Pt5Ga intermetallic (space group P-62m, hexagonal)
functional: optB86b-vdW
density of states within about 0.2 eV of the Fermi energy: 1.061 states/eV per atom

VNiSi (vanadium nickel silicide) (space group C2/m, monoclinic)
functional: HSE03
density of states within about 0.2 eV of the Fermi energy: 0.504 states/eV per atom

Ti4CN3 (space group Cmmm, orthorhombic)
functional: LDA
density of states within about 0.2 eV of the Fermi energy: 0.368 states/eV per atom

Ta2Al (space group Fmmm), on the lattice of Mo2Al
functional: LDA (VWN)
density of states within about 0.2 eV of the Fermi energy: 0.763 states/eV per atom
average v_F: 4.649 10⁵ m/s

Ce2AuZnSi2 (cerium gold zinc silicide) (space group P-6m2, hexagonal)
functional: PBEsol
remark: doubtful
density of states within about 0.2 eV of the Fermi energy: 2.648 states/eV per atom

Nb2Hf2CN2 (space group Imm2, orthorhombic)
functional: HSE06
density of states within about 0.2 eV of the Fermi energy: 0.249 states/eV per atom

Sc3Sb2Te (space group P-3m1, trigonal)
functional: r2SCAN
density of states within about 0.2 eV of the Fermi energy: 0.373 states/eV per atom
directionally averaged bare plasma frequency: 3.401 eV
in-plane Drude plasma frequency: 3.592 eV
free-carrier plasma energy in the c direction: 2.984 eV
mean ρ_0 × λ over crystal directions: 24.40 10⁻¹⁶ Ω m²
ρ_0λ within the basal plane: 22.09 10⁻¹⁶ Ω m²

C49 HfGe2, under uniaxial strain of -2% in the [001] direction
functional: optB86b-vdW
density of states within about 0.2 eV of the Fermi energy: 0.293 states/eV per atom

BiAl2SbTe4 (space group P2/m, monoclinic), at 2 GPa
functional: r2SCAN
density of states within about 0.2 eV of the Fermi energy: 0.444 states/eV per atom

Ti2Cr (space group Cmcm), +2.4% uniaxial strain along [010], other dimensions held
functional: r2SCAN
density of states within about 0.2 eV of the Fermi energy: 1.381 states/eV per atom
strain-induced change in total energy: 5.329 meV per atom
uniaxial stress σ (positive in tension): 4.468 GPa

Mg2Rh4GaSi (magnesium rhodium gallium silicide) (space group P4/mmm, tetragonal)
functional: WC
density of states within about 0.2 eV of the Fermi energy: 0.185 states/eV per atom

TiVCr4 (space group F-43m), on the lattice of TiTaCr4
functional: PBEsol
density of states within about 0.2 eV of the Fermi energy: 0.756 states/eV per atom

Ni2Ge (nickel germanide) (space group P63/mmc, hexagonal)
functional: LDA
density of states within about 0.2 eV of the Fermi energy: 0.609 states/eV per atom

FeRh3Al2 intermetallic (space group P4/mmm, tetragonal), under uniaxial strain of +3% in the [100] direction
functional: HISS
density of states within about 0.2 eV of the Fermi energy: 0.177 states/eV per atom
spin polarization P close to the Fermi level: -27.97 %
maximum spin magnetic moment on a single atom: 3.600 μB
strain-induced change in total energy: 3.619 meV per atom
uniaxial stress σ (positive in tension): 8.961 GPa

Mn3LiS4F2 (space group P-3m1, trigonal), under uniaxial strain of +2% in the [11-20] direction
functional: LDA
density of states within about 0.2 eV of the Fermi energy: 0.388 states/eV per atom
spin polarization P close to the Fermi level: 64.71 %
maximum spin magnetic moment on a single atom: 4.210 μB

CuAgIn4 (space group P4/mmm), on the lattice of AuAgIn4
functional: r2SCAN
density of states within about 0.2 eV of the Fermi energy: 0.367 states/eV per atom

In2Zr4BO (space group P-3m1, trigonal)
functional: PBEsol
density of states within about 0.2 eV of the Fermi energy: 0.476 states/eV per atom
VRH shear modulus G: 66.40 GPa
VRH-averaged elastic modulus E: 167.4 GPa
elastic tensor component C11: 198.5 GPa
elastic tensor component C12: 74.46 GPa
elastic tensor component C13: 74.41 GPa

TiRu2Sb (titanium ruthenium antimonide) (space group P4/mmm, tetragonal)
functional: PBEsol
density of states within about 0.2 eV of the Fermi energy: 0.598 states/eV per atom
average v_F: 3.333 10⁵ m/s
VRH shear modulus G: 86.86 GPa
VRH-averaged elastic modulus E: 230.3 GPa
elastic tensor component C11: 315.4 GPa
elastic tensor component C12: 171.4 GPa

MgSc2In intermetallic (space group Fm-3m, cubic)
functional: LDA
density of states within about 0.2 eV of the Fermi energy: 0.843 states/eV per atom
average v_F: 2.277 10⁵ m/s

SnGe4 (tin germanide) (space group R3m, rhombohedral), under uniaxial strain of +1.6% in the [0001] direction
functional: HSE06
density of states within about 0.2 eV of the Fermi energy: 0.021 states/eV per atom
strain-induced change in total energy: 2.631 meV per atom
uniaxial stress σ (positive in tension): 2.056 GPa

full-Heusler Rh2MnSb (space group Fm-3m, cubic)
functional: TM
density of states within about 0.2 eV of the Fermi energy: 0.920 states/eV per atom
average v_F: 3.179 10⁵ m/s
spin polarization P close to the Fermi level: -42.92 %
maximum spin magnetic moment on a single atom: 3.828 μB

Ti5Ru intermetallic (space group P4/mmm, tetragonal)
functional: r2SCAN
density of states within about 0.2 eV of the Fermi energy: 1.264 states/eV per atom
directionally averaged bare plasma frequency: 4.513 eV
in-plane Drude plasma frequency: 5.063 eV
free-carrier plasma energy in the c direction: 3.136 eV
mean ρ_0 × λ over crystal directions: 8.200 10⁻¹⁶ Ω m²
ρ_0λ within the basal plane: 6.475 10⁻¹⁶ Ω m²

Au3Ag intermetallic (space group Pmm2, orthorhombic), at 1.5 GPa
functional: r2SCAN
density of states within about 0.2 eV of the Fermi energy: 0.309 states/eV per atom
average v_F: 11.07 10⁵ m/s

CaF2-type NiSi2, biaxial ε_∥ = -1%, (001) plane
functional: HSE06
density of states within about 0.2 eV of the Fermi energy: 0.236 states/eV per atom
average v_F: 7.533 10⁵ m/s
strain-induced change in total energy: 1.179 meV per atom
average in-plane stress (σ_xx + σ_yy)/2 (tensile > 0): -1.476 GPa